## otherwise H-terminated Si(110), band of the symmetric Ge-H stretch of GeH3 bonded to Ge (mixed with the symmetric Ge-H stretch of GeH3 bonded to Si; one mode per cell) at the reacting site after the step Ge2H6(g) → GeH3* + GeH3* (at two bonded surface atoms (bare Si and bare Ge)), slab model with a cell area of 1.3 nm²
rev-vdW-DF2 results
remark: the product may have lower forms
average length of the bonds undergoing the stretching vibration: 1.544 Å

## P21/c Hf0.5Zr0.5O2 co-doped with 3.12% Al and 3.12% Gd on the cation sublattice, charge-compensated by vacancies on 1.56% of O sites, cell and ions relaxed to zero stress, single Hf15Zr15AlGdO63 SQS cell
HSE06 on r2SCAN+rVV10 geometries results
remark: not checked against measurements
energy relative to the polar o-phase (Pca2_1): -57.5 meV per formula unit

## gaseous GaH2(NMe3), name: dihydrido(trimethylamine)gallium
binary-encounter-Bethe (BEB) theory on G0W0 levels//ωB97X-D3(BJ) results
remark: this method missed its lab check
σ_max (total electron-impact ionization): 15.7 Å²

## an N vacancy with added H near the interface of Al2O3 on GaN(0001), 6.2 Å into the GaN from interface 2, the N face, (000-1), of GaN against Al2O3
HSE06 results
remark: one site in one model; the passivant doesn't stay bonded at the defect; this method missed its lab check
ε(+2/0) − E_VBM, GaN: 2.20 eV